Calculated properties

rev-vdW-DF2 run on H-terminated Si(110) (apart from the reaction site), band of the Si-H stretch of SiH bonded to three Si (3 modes per cell) at the reacting site after the step SiHCl3(g) → SiHCl2* + Cl* (at two bonded surface atoms (bare Si and bare Si)), 1.3 nm² per periodic cell (remark: not checked against measurements; the product may have lower forms) finished: IR intensity per cell from the dynamic dipole normal to the surface = 12 km/mol
rev-vdW-DF2 run on trimethylsilylated amorphous SiO2 (2.1 OSiMe3 nm⁻², 2.1 OH nm⁻²), band of the rock of CH3 bonded to Si (mixed with the bend of OH bonded to Si; antisymmetric Si-C stretch of CH3 bonded to Si; the highest in wavenumber of 3 such; 11 modes per cell), 1.5 nm² per periodic cell (remark: not checked against measurements; one small patch, and a learned potential made the glass) finished: IR intensity per cell from the dynamic dipole normal to the surface = 190 km/mol